Simulation summary

the Y-Au-Ga compound YAuGa in C2/m, no. 12 was studied in DFT (r2SCAN), where its density equals 9.540 g/cc, its ⟨dNN⟩ equals 2.728 angstrom, its lattice constant a equals 10.46 angstrom, its unit-cell edge length b equals 4.455 angstrom, its cell length c equals 7.140 angstrom and its conventional unit-cell parameter β equals 131.9 degrees.
the Hf-Cd-Bi compound Hf6CdBi2 in P-62m, no. 189 was studied in r²SCAN+rVV10, where its N(E) within ~0.2 eV of EF equals 0.502 states/eV per atom.
Within DFT (r2SCAN), Sr2Y2O5 in P4/mmm (on the lattice of Sr2Sc2O5) (remark: doubtful) is found to have a hole effective mass (harmonic mean over directions) of 1.176 mₑ.
Within OFR2, magnesium manganese copper nitride (MgMnCu2N) in P4/mmm, no. 123 (remark: not the ground state) is found to have a calculated band-gap energy of 0.00 eV.